r²SCAN gives Ga4AsP3 (P-43m) a dE_g/dT due to thermal expansion at room temperature of 0.02 meV/K, a zero-point lattice expansion (ZPLE) contribution to the band gap ZPR of 7 meV and an implicit (lattice dilation) shift of Eg at room temperature from its static-lattice value of 10 meV.

r²SCAN predicts that BaSrZn₂O₂Se₂ (P3m1) has an electron polaron coupling constant α of 1.10, an electron polaron binding energy Ep of 40 meV, an electron polaron effective mass of 0.27 mₑ, a Fröhlich α (holes) of 2.11, a hole polaron binding energy of 78 meV and a polaron effective mass mp* (holes) of 1.6 mₑ.

r2SCAN + spin-orbit coupling predicts that electron transport in barium metatitanate (BaTiO₃) (C222₁) has a Seebeck coefficient (1e+18 cm⁻³ doping, 600 K) of -578 μV/K, a Seebeck coefficient (1e+19 cm⁻³ doping, 600 K) of -381 μV/K, a Seebeck coefficient (1e+20 cm⁻³ doping, 600 K) of -198 μV/K and a Seebeck coefficient (1e+21 cm⁻³ doping, 600 K) of -109 μV/K.

HSE06 + spin-orbit coupling gives p-type conduction in YBiS₃ (P2₁/m) a peak τ-scaled power factor σS²/τ at room temperature of 4.4 ×10¹⁰ W/(m K² s), a peak τ-scaled power factor σS²/τ at 600 K of 10 ×10¹⁰ W/(m K² s) and a peak τ-scaled power factor σS²/τ at 900 K of 17 ×10¹⁰ W/(m K² s).

r2SCAN+U predicts that MnGa4O8 (C2/m) (remark: without LO-TO splitting) has a highest Γ-point phonon frequency of 788 cm^-1.

r2SCAN and r2SCAN+rVV10 gives Cs2AgBiBr6 (Fm-3m) (remark: has imaginary modes) a static εr of 11.

r²SCAN predicts that Ba3In(BO3)3 (R-3) (remark: without LO-TO splitting) has a highest Γ-point phonon frequency of 1277 cm^-1.

r²SCAN gives ScAl₂CON (R-3m) an ω_max of 837 cm^-1, an ωLO,max at Γ of 833 cm^-1, a ⟨ωph⟩ of 455 cm^-1, a Debye temp. (from avg. phonon frequency) of 873 K, a largest phonon band gap of 0 cm^-1 and an E_ZPE of 84.6 meV/atom.